Simulation summary

When YScN2 [P4/mmm] is calculated with r²SCAN, the calculated electronic band gap is 0.44 eV.
When Se₄SnTi [I4̄m2] is calculated with r²SCAN, the calculated electronic band gap is 0.27 eV.
We ran PBEsol+D3 on CuAuClI [Pmm2] and found that its calculated electronic band gap is 0.00 eV.
When ZnTe (F-43m) is measured, the band gap is 2.26 eV (bulk). We ran GW (G0W0 from PBE) on ZnTe [F-43m] and found that its calculated electronic band gap is 1.92 eV.
We ran PBE0@PBE on CO₈Si₃ [R3m] and found that its calculated electronic band gap is 7.80 eV.
We ran PBE0@PBE on AlInO₃ [R3c] and found that its calculated electronic band gap is 4.52 eV.
We ran GW (G0W0 from PBE) on GeO₄Sn [Pmn2₁] and found that its calculated electronic band gap is 2.62 eV.
We ran HSE on GaIn₃SSe₃ [P3m1] (+6.75% [11̄00]/[0001] shear strain) and found that its calculated electronic band gap is 1.30 eV.
When AlInNa₂O₁₂Si₄ [C2] (+2.4% isotropic strain within the (001) plane) is calculated with PBE0@PBE, the calculated electronic band gap is 6.59 eV.
When As₂Cu₄Sr [R3̄m] (biaxially strained by -3% in the (0001) plane, cell otherwise fixed) is calculated with GGA-PBEsol, the calculated electronic band gap is 0.00 eV.
When Pd₆ScTa [P4/mmm] is calculated with GGA-PBEsol, the calculated electronic band gap is 0.00 eV.
In experiments on unstrained Bi4GeTe7 (P-3m1), the band gap is 0.21 eV (electrical resistivity). We ran GLLB-SC on Bi₄GeTe₇ [P3̄m1] (-1% isotropic strain within the (0001) plane) and found that its calculated electronic band gap is 0.88 eV.